Computed values

r2SCAN molecular dynamics run on GaN(0001), with three Cl for every four top Ga atoms, one impact of a neutral 25 eV Ar atom, incident along the normal, aimed at a point 0.1 Å from the middle of the widest gap between the top atoms, on a line that passes 0.89 Å from Ga 0.1 Å below the top and 0.96 Å from N 0.7 Å below the top, slab at 0 K (remark: not checked against measurements; one trajectory, not a mean) finished: kinetic energy of the reflected Ar = 2.54 eV, share of its energy that the reflected Ar keeps = 10.1 %, exit angle of the reflected Ar (from the normal) = 13 degrees, scattering angle of the reflected Ar (from its incident direction) = 167 degrees
r2SCAN molecular dynamics run on free monolayer of h-BN, one impact of a neutral 15 eV Ar atom, incident along the normal, on a line that passes 0.71 Å from B at the top and 0.73 Å from N at the top, slab at 0 K (remark: not checked against measurements; one trajectory, not a mean) finished: kinetic energy of the reflected Ar = 1.21 eV, share of its energy that the reflected Ar keeps = 8.0 %, exit angle of the reflected Ar (from the normal) = 10 degrees, scattering angle of the reflected Ar (from its incident direction) = 170 degrees
r2SCAN molecular dynamics run on bare TiN(100), one impact of a neutral 50 eV Ar atom, incident at 75° from the normal, on a line that passes 1.63 Å from N at the top and 1.45 Å from Ti 0.2 Å below the top, slab at 0 K (remark: not checked against measurements; one trajectory, not a mean) finished: kinetic energy of the reflected Ar = 45.44 eV, share of its energy that the reflected Ar keeps = 90.9 %, exit angle of the reflected Ar (from the normal) = 76 degrees, scattering angle of the reflected Ar (from its incident direction) = 29 degrees
r2SCAN molecular dynamics run on F/Si(100) at a coverage of 13.5 atoms/nm² (starting from the clean p(2×2) buckled-dimer surface), one impact of a neutral 50 eV Ar atom, incident at 30° from the normal, on a line that passes 1.53 Å from F 1.0 Å above the top and 1.74 Å from F 0.9 Å above the top, slab at 0 K (remark: not checked against measurements; one trajectory, not a mean) finished: kinetic energy of the reflected Ar = 0.61 eV, share of its energy that the reflected Ar keeps = 1.2 %, exit angle of the reflected Ar (from the normal) = 25 degrees, scattering angle of the reflected Ar (from its incident direction) = 125 degrees
r2SCAN molecular dynamics run on fluorinated monoclinic HfO2(-111), with 18.3 F per nm², one impact of a neutral 50 eV Ar atom, incident along the normal, aimed at a point 0.1 Å from the middle of the widest gap between the top atoms, on a line that passes 1.73 Å from F 1.0 Å above the top and 1.85 Å from F 0.3 Å above the top, slab at 0 K (remark: not checked against measurements; the total energy wasn't well conserved; one trajectory, not a mean) finished: kinetic energy of the reflected Ar = 14.20 eV, share of its energy that the reflected Ar keeps = 28.4 %